Simulation summary

According to r2SCAN, Nb2O5 (space group Pbam) (+0.5% uniaxial strain along [010]) (remark: doubtful) has a hole mass (harmonic mean over directions) of 3.920 m_e.
At the r2SCAN level, hexagonal Na3Sb (space group P63/mmc) (-1.5% biaxial strain in the (0001) plane) shows a hole mass (harmonic mean over directions) of 0.357 m_e, an energy relative to the unstrained cell of 2.594 meV/atom and a mean in-plane stress, positive in tension of -0.985 GPa.
According to PBEsol, orthorhombic LaYAl2O6 (space group Imm2) (under +5.4% shear between [001] and [100]) has a hole mass (harmonic mean over directions) of 1.565 m_e, an energy relative to the unstrained cell of 8.975 meV/atom and a shear stress of 5.044 GPa.
At the mBJ level, CaCrO4 (space group I41/amd) (-0.75% biaxial strain in the (001) plane) (remark: doubtful) shows a hole mass (harmonic mean over directions) of 6.088 m_e.
At the LDA level, orthorhombic TlGeI3 (space group Cmcm) shows a hole mass (harmonic mean over directions) of 0.366 m_e.
According to LDA, trigonal GeBi3SbS7 (space group P3m1) (biaxially strained by -3% in the (0001) plane) (remark: doubtful: the gap is so narrow that the bands may be inverted) has a hole mass (harmonic mean over directions) of 0.117 m_e.
According to PBE+D3(BJ)+SOC, cubic CsI (cesium iodide) (space group Fm-3m) (+3% biaxial strain in (001), no Poisson relaxation) has a hole mass (harmonic mean over directions) of 1.155 m_e, an energy relative to the unstrained cell of 8.222 meV/atom and a mean in-plane stress, positive in tension of 0.697 GPa.
At the LDA level, monoclinic InGaAlP3 (space group Cm) shows a hole mass (harmonic mean over directions) of 0.245 m_e.
According to PBEsol, orthorhombic Ge2N2O (space group Cmc2_1) (biaxially strained by +1% in the (001) plane) (remark: doubtful) has a hole mass (harmonic mean over directions) of 1.622 m_e.
At the PBE level, orthorhombic Pb2SbPO6 (space group Pmm2) shows a hole mass (harmonic mean over directions) of 0.678 m_e.
At the LDA level, rhombohedral Li4AgCl5 (space group R-3m) (uniaxial strain ∥ [11-20]: +2%, transverse dimensions constant) (remark: doubtful) shows a hole mass (harmonic mean over directions) of 2.323 m_e.
At the PBE level, monoclinic Hg2ZnTe3 (space group C2) ([100] axis strained uniaxially by +1%) (remark: doubtful) shows a hole mass (harmonic mean over directions) of 0.496 m_e.
At the LDA level, BaSrTi2O6 (space group Fm-3m) (remark: doubtful) shows a hole mass (harmonic mean over directions) of 1.148 m_e.
According to PBEsol, rhombohedral BaSrZr2O6 (space group R3m) (biaxially strained by +1.5% in the (0001) plane) has a hole mass (harmonic mean over directions) of 1.319 m_e, an energy relative to the unstrained cell of 5.416 meV/atom and a mean in-plane stress, positive in tension of 4.186 GPa.
According to PBE, orthorhombic ordered Mg0.25Zn0.75O (space group Pmm2) (biaxially strained by +1.5% in the (001) plane) (remark: doubtful) has a hole mass (harmonic mean over directions) of 0.616 m_e.
At the PBEsol level, orthorhombic CsO3Cl (space group Pnma) (biaxially strained by +2.4% in the (001) plane) shows a hole mass (harmonic mean over directions) of 4.585 m_e, an energy relative to the unstrained cell of 0.333 meV/atom and a mean in-plane stress, positive in tension of 0.280 GPa.